DFT results

formula, space group, theory, result
LaCoPdAs2, P4/nmm, r2SCAN, resistivity times mean free path along worst axis 36.2 ×10⁻¹⁶ Ω m²
monoclinic zinc nickel protactinium oxide (Zn₂NiPaO₆), "C2/c, no. 15", r2SCAN+U, resistivity times mean free path along worst axis 756 ×10⁻¹⁶ Ω m²; spin polarisation of current 100 %
orthorhombic intermetallic CaCu₂Ga₅, "Immm, no. 71", r2SCAN, resistivity times mean free path along worst axis 18.6 ×10⁻¹⁶ Ω m²
monoclinic EuSb₂F₁₂, "C2, no. 5", r2SCAN+rVV10, resistivity times mean free path along worst axis 326 ×10⁻¹⁶ Ω m²; spin polarisation of current -6 %
triclinic intermetallic Pd₂Al₁₃, "P-1, no. 2", r2SCAN, resistivity times mean free path along worst axis 13.1 ×10⁻¹⁶ Ω m²
monoclinic intermetallic Fe₇Sn₈, "P2/m, no. 10", r2SCAN, resistivity times mean free path along worst axis 36.2 ×10⁻¹⁶ Ω m²; spin polarisation of current 65 %
tetragonal intermetallic LaPd₂Al₂, "P4/nmm, no. 129", r2SCAN, resistivity times mean free path along worst axis 34.4 ×10⁻¹⁶ Ω m²
tetragonal barium magnesium copper arsenide (BaMgCuAs₂), "I-4m2, no. 119", r2SCAN, resistivity times mean free path along worst axis 23.7 ×10⁻¹⁶ Ω m²
tetragonal intermetallic BaAg₂Sn₂, "I4/mmm, no. 139", r2SCAN, resistivity times mean free path along worst axis 19.1 ×10⁻¹⁶ Ω m²
trigonal actinium nickel scandium oxide (Ac₃Ni₂ScO₉), "P-3m1, no. 164", r2SCAN+U, resistivity times mean free path along worst axis 291 ×10⁻¹⁶ Ω m²; spin polarisation of current 100 %
monoclinic Bi₂Sc₄SbTe, "P2/m, no. 10", r2SCAN+rVV10, resistivity times mean free path along worst axis 26.8 ×10⁻¹⁶ Ω m²
Ca3LaSn2, Pmc21, r2SCAN, resistivity times mean free path along worst axis 106 ×10⁻¹⁶ Ω m²; spin polarisation of current 75 %
BaSr6Ca2, C2/m, r2SCAN, resistivity times mean free path along worst axis 56.5 ×10⁻¹⁶ Ω m²; spin polarisation of current 18 %
orthorhombic calcium zinc silicide (Ca₃Zn₄Si₄), "Immm, no. 71", r2SCAN, resistivity times mean free path along worst axis 129 ×10⁻¹⁶ Ω m²
tetragonal intermetallic Sc₅Cu₄In, "P4/mmm, no. 123", r2SCAN, resistivity times mean free path along worst axis 15.4 ×10⁻¹⁶ Ω m²
tetragonal intermetallic FeCo₂Zn, "P4/mmm, no. 123", r2SCAN, resistivity times mean free path along worst axis 36.9 ×10⁻¹⁶ Ω m²
orthorhombic intermetallic Ta₃W, "Immm, no. 71", r2SCAN, resistivity times mean free path along worst axis 9.90 ×10⁻¹⁶ Ω m²
orthorhombic intermetallic Ni₃Cu₃In₂, "Pmmm, no. 47", r2SCAN, resistivity times mean free path along worst axis 16.4 ×10⁻¹⁶ Ω m²
ZrTi2Ni2Pd2As4, Pm, r2SCAN, resistivity times mean free path along worst axis 232 ×10⁻¹⁶ Ω m²
TiCrAl, Amm2, r2SCAN, resistivity times mean free path along worst axis 52.7 ×10⁻¹⁶ Ω m²
TiGaAl, I41/amd, r2SCAN, resistivity times mean free path along worst axis 29.4 ×10⁻¹⁶ Ω m²
orthorhombic intermetallic Sc₆Cu₅Zn, "Cmmm, no. 65", r2SCAN, resistivity times mean free path along worst axis 12.6 ×10⁻¹⁶ Ω m²
PdPtZn3, Cmcm, r2SCAN, resistivity times mean free path along worst axis 16.7 ×10⁻¹⁶ Ω m²
monoclinic Cr₄Ti₂C₃As₃, "C2/c, no. 15", r2SCAN, resistivity times mean free path along worst axis 60.0 ×10⁻¹⁶ Ω m²
tetragonal intermetallic FeNi₁₂In₃, "P4/mmm, no. 123", r2SCAN, resistivity times mean free path along worst axis 21.0 ×10⁻¹⁶ Ω m²; spin polarisation of current 47 %
V6Cr5Ge, Immm, r2SCAN, resistivity times mean free path along worst axis 16.8 ×10⁻¹⁶ Ω m²; spin polarisation of current -31 %
tetragonal intermetallic TiFe₄Al₃, "P4/mmm, no. 123", r2SCAN, resistivity times mean free path along worst axis 22.6 ×10⁻¹⁶ Ω m²
trigonal ordered Zr₀.₇₅Ti₀.₂₅Sb₀.₅P₀.₅, "P3m1, no. 156", r2SCAN, resistivity times mean free path along worst axis 54.6 ×10⁻¹⁶ Ω m²
monoclinic intermetallic SrRuZn₃, "C2/m, no. 12", r2SCAN, resistivity times mean free path along worst axis 86.9 ×10⁻¹⁶ Ω m²
tetragonal barium platinum copper arsenide (Ba₂Pt₄CuAs₃), "P-4m2, no. 115", r2SCAN, resistivity times mean free path along worst axis 28.7 ×10⁻¹⁶ Ω m²
hexagonal InV₄GeN₂, "P-6m2, no. 187", r2SCAN, resistivity times mean free path along worst axis 63.1 ×10⁻¹⁶ Ω m²; spin polarisation of current -5 %
orthorhombic ordered Hf₀.₅Zr₁.₅Ni, "Fmm2, no. 42", r2SCAN, resistivity times mean free path along worst axis 19.8 ×10⁻¹⁶ Ω m²